Within DFT (r2SCAN), TiAgTe2 (P3m1) is found to have a density ρ of 6.30 g cm⁻³, a formation energy ΔEcp relative to the most competing phases of 142 meV atom⁻¹ and a cohesive energy (E_coh) of 3.50 eV atom⁻¹.
Sr4BaO5 (R3m) was studied in DFT (r2SCAN), where its density ρ equals 5.30 g cm⁻³, its formation energy ΔEcp relative to the most competing phases equals 30 meV atom⁻¹ and its cohesive energy (E_coh) equals 5.24 eV atom⁻¹.
Within DFT (r2SCAN), HgIrHf2 (P4/nmm) is found to have a density ρ of 16.09 g cm⁻³, a formation energy ΔEcp relative to the most competing phases of 118 meV atom⁻¹, a cohesive energy (E_coh) of 5.57 eV atom⁻¹ and a density of states at the Fermi energy of 0.50 per eV per atom.
As measured, Rb2O (Fm-3m) has a density of 4 g/cm³ and a cohesive energy of 2.57 eV per atom (atomization energy per formula unit). antifluorite rubidium oxide was studied in r²SCAN+rVV10, where its density ρ equals 4.14 g cm⁻³, its formation energy ΔEcp relative to the most competing phases equals -153 meV atom⁻¹ and its cohesive energy (E_coh) equals 2.63 eV atom⁻¹.
GdCu8Mg3SbSi4Te3Se12 (Pm) was studied in DFT (r2SCAN), where its density ρ equals 5.12 g cm⁻³, its formation energy ΔEcp relative to the most competing phases equals 111 meV atom⁻¹ and its cohesive energy (E_coh) equals 3.64 eV atom⁻¹.
NbSb (P63/mmc) was studied in DFT (r2SCAN), where its density ρ equals 8.42 g cm⁻³, its formation energy ΔEcp relative to the most competing phases equals 157 meV atom⁻¹, its cohesive energy (E_coh) equals 4.69 eV atom⁻¹ and its density of states at the Fermi energy equals 0.42 per eV per atom.
Within r²SCAN+rVV10, Ba3O2 (I41md) is found to have a density ρ of 4.05 g cm⁻³, a formation energy ΔEcp relative to the most competing phases of 85 meV atom⁻¹, a cohesive energy (E_coh) of 4.65 eV atom⁻¹ and a density of states at the Fermi energy of 0.18 per eV per atom.
Within DFT (r2SCAN), HgAuPd4Y (Cmmm) is found to have a density ρ of 12.39 g cm⁻³, a formation energy ΔEcp relative to the most competing phases of 60 meV atom⁻¹, a cohesive energy (E_coh) of 4.04 eV atom⁻¹ and a density of states at the Fermi energy of 0.29 per eV per atom.
Within r²SCAN+rVV10, Sc6KTe6Se3 (P-31m) is found to have a density ρ of 4.48 g cm⁻³, a formation energy ΔEcp relative to the most competing phases of 62 meV atom⁻¹, a cohesive energy (E_coh) of 4.65 eV atom⁻¹ and a density of states at the Fermi energy of 0.28 per eV per atom.
Within r²SCAN+D4, LiC32O4N2H33 (P1) is found to have a density ρ of 1.41 g cm⁻³ and a formation energy ΔEcp relative to the most competing phases of 191 meV atom⁻¹.
Within DFT (r2SCAN), ScH2Br (P21/c) is found to have a density ρ of 3.18 g cm⁻³, a formation energy ΔEcp relative to the most competing phases of 61 meV atom⁻¹ and a cohesive energy (E_coh) of 3.51 eV atom⁻¹.
Ca2Be(SO4)F4 (Amm2) was studied in r²SCAN+rVV10, where its density ρ equals 2.98 g cm⁻³, its formation energy ΔEcp relative to the most competing phases equals 10 meV atom⁻¹ and its cohesive energy (E_coh) equals 5.38 eV atom⁻¹.
Within r²SCAN+U+rVV10, RuTiO3 (R-3) is found to have a density ρ of 6.32 g cm⁻³ and a formation energy ΔEcp relative to the most competing phases of 236 meV atom⁻¹.
Al5GaSb6 (P31m) was studied in r²SCAN+rVV10, where its density ρ equals 4.45 g cm⁻³, its formation energy ΔEcp relative to the most competing phases equals 10 meV atom⁻¹ and its cohesive energy (E_coh) equals 3.43 eV atom⁻¹.
Within r²SCAN+rVV10, Hf2ZrO5Se (P21/c) is found to have a density ρ of 9.07 g cm⁻³ and a cohesive energy (E_coh) of 7.47 eV atom⁻¹.
Within DFT (r2SCAN), Ru7Ta6 (P-1) is found to have a density ρ of 14.60 g cm⁻³, a formation energy ΔEcp relative to the most competing phases of 46 meV atom⁻¹, a cohesive energy (E_coh) of 7.44 eV atom⁻¹ and a density of states at the Fermi energy of 0.43 per eV per atom.